YZn₂Al₂ (I4/mmm), neutral Al-site vacancy, 25-atom cell, chemical potentials of the pure elements; HSE06 (remark: doubtful: it includes the strain energy of another functional's geometry); formation energy: 1.64 eV
YRuIn₅ (P4/mmm), neutral Y interstitial, 28-atom cell, chemical potentials of the pure elements; PET-OMat-S (machine-learned potential); formation energy: -0.42 eV
YScAs2O8 (I-4m2), neutral As vacancy (site 1 of 2), 36-atom cell, from the pure elements; HSE06 (remark: doubtful: it includes the strain energy of another functional's geometry); formation energy: 12.78 eV
Cu₆CrO₈ (Fm3̄m), neutral interstitial F atom, 30-atom cell, chemical potentials of the pure elements; PBEsol; formation energy: -2.46 eV